DFT results

Task: estimate the rSCAN result for orthorhombic ordered Ca0.75Sr0.25O [Cmmm].
Answer: calculated VBM–CBM gap 3.9 eV

Q: What does HSE06 give for trigonal ordered Hg0.25Zn0.75Te [P3m1]?
A: The calculated VBM–CBM gap is 1.2 eV.

Q: What does HSE06 give for tetragonal Ti3Au [P4/mmm] (+2% biaxial strain in the (001) plane, other dimensions held)?
A: The calculated VBM–CBM gap is 0.0 eV.
Experimentally, unstrained Ti3Au (A15, Pm-3n) has a band gap of 0 eV (a metal, no gap).

Task: estimate the HSE06 result for trigonal B4NP2Sb [P3m1].
Answer: calculated VBM–CBM gap 0.0 eV

Task: estimate the PBEsol result for trigonal RhPtNiAl3 [P3m1].
Answer: calculated VBM–CBM gap 0.0 eV

Task: estimate the HSE06 result for cubic ordered Sn0.5Ge2.5N4 [F-43m] (-0.8% biaxial strain in the (001) plane).
Answer: calculated VBM–CBM gap 3.1 eV

Task: estimate the GW (G0W0@PBEsol) result for tetragonal ordered Cs0.5Rb0.5CdP [P4mm].
Answer: calculated VBM–CBM gap 1.0 eV

Task: estimate the r2SCAN result for orthorhombic TiTa3Si2 [Fmm2] (+0.5% biaxial strain in the (001) plane).
Answer: calculated VBM–CBM gap 0.0 eV

Q: What does HSE06 give for tetragonal Ba5Ca [P4/mmm]?
A: The calculated VBM–CBM gap is 0.0 eV.

Q: What does r2SCAN give for K4ICl7 [P1]?
A: The calculated VBM–CBM gap is 2.3 eV.

Q: What does HSE06 give for orthorhombic Sc2Ni2Pb [Immm]?
A: The calculated VBM–CBM gap is 0.0 eV.

Q: What does mBEEF give for AgCu2Pt [P-6m2]?
A: The calculated VBM–CBM gap is 0.0 eV.